DFT results

alpha-quartz silicon dioxide [P3221, #154], P replacing O, spin-polarized, total moment 1 μB at charge state +2 and 2 μB at charge state +1, not the lowest-energy structure but a metastable one at charge state +1; HISS (remark: it has rearranged away from the named sites; one vibration describes it poorly; such values missed their lab check); Huang-Rhys parameter for charge state +2, from the relaxed geometry of charge state +1 50; effective phonon frequency ħΩ for charge state +2 in the +2/+1 configuration coordinate diagram 34 meV; Huang-Rhys parameter for charge state +1, from the relaxed geometry of charge state +2 210; effective phonon frequency ħΩ for charge state +1 in the +2/+1 configuration coordinate diagram 15 meV; FWHM at 0 K of the luminescence from electron capture by a centre of charge +2 0.71 eV
SiF adsorbed on Si-terminated C54-TiSi2(111) precovered with 17.6 Si per nm², 1.36 nm² cell; RPBE//rev-vdW-DF2 (remark: the same calculation in rev-vdW-DF2 missed its lab check on clean surfaces; the surface itself rearranges; the layer rearranges into a lower form than its reference; an adsorbed state may be short-lived; the layer has a lower arrangement that the search missed; the search may have missed a lower arrangement of the layer); adsorption energy penalty vs. the clean surface (positive = weaker binding) -0.49 eV
the reaction AlH(CH3)2* → Al(CH3)2* + H* on Al/Ni-terminated NiAl(110) precovered with 12.8 Al per nm², 0.94 nm² cell; rev-vdW-DF2 (remark: this method missed its lab check on clean surfaces' barriers; the surface itself rearranges; the top lies below the separated reactants or products); energy barrier for the surface reaction from the adsorbed initial state 0.20 eV; apparent activation barrier, referenced to the gas-phase reactant -1.18 eV; difference in gas-referenced transition-state energy between the covered and clean surfaces (covered − clean) 0.54 eV
aqueous Si(CH2SiH3)2(OH)-CH2SiH3 + OH⁻ reaction (Si-C bond broken, SiC or SiCO cluster model), with 3 extra explicit water molecules and 1 M etchant, via an associative route; ωB97M-V/SMD//B3LYP-D4 (remark: this method missed its lab check); in vacuo electronic energy contribution to the free energy of activation at 25 °C 89.2 kJ mol⁻¹; implicit-solvent correction to the activation free energy at 25 °C 29.5 kJ mol⁻¹; zero-point correction to the Gibbs free energy barrier at 25 °C -1.9 kJ mol⁻¹; ΔH‡_thermal (25 °C, excl. ZPE) -1.7 kJ mol⁻¹; entropic component of the activation free energy (−TΔS, 25 °C) 3.3 kJ mol⁻¹
isolated neutral F–Sc diatomic system, lowest unrestricted SCF solution located; scalar-relativistic r2SCAN; expectation value of S² at a separation of 1.5 Å 0.00
Cl-for-O substitution in amorphous In-Ga oxide with 3 In to every 1 Ga, on O site, pre-defect bond distances 1.97 Å to Ga and 2.12/2.19/2.32 Å to In, E_C − E_F = 0, w.r.t. ½Cl2 and ½O2; HSE06 (relaxed in HSE06) (remark: a learned potential made the glass; not checked against measurements; one site in one model; includes a lasting rearrangement of the glass); E_f (q = -1) 3.39 eV
aqueous-phase reaction of HF with the cyclic silicon nitride cluster Si(NH2)2NH(SiH2NH) that breaks the Si–N bond of Si(NH2)2-NH, with 3 extra explicit water molecules and 1 M etchant, via an associative route; DLPNO-CCSD(T)/CBS//B3LYP-D4 plus ωB97M-V/SMD solvation (remark: this method missed its lab check; the change with temperature is unreliable; probably overstates the barrier, as another protonated group would leave first; ωB97M-V's Si-N barriers are far below those from measured etch rates); log10 of the reaction rate per bond in 1/s from the Eyring equation at 80 °C with 1 M etchant 8.9
amorphous In-Ga-Zn oxide (In:Ga:Zn = 4:2:3), O atom (bonded to 3 In and 1 Ga; 2.65 Å from the defect) at interstitial H (charge +1; as a hydroxyl; nearest metals In at 2.7 Å, Ga at 2.7 Å, In at 2.8 Å, In at 2.8 Å and Ga at 3.2 Å); DFT-r2SCAN (remark: such values missed their lab check; a learned potential made the glass); ¹⁷O quadrupolar coupling constant C_Q -2.80 MHz; η_Q 0.31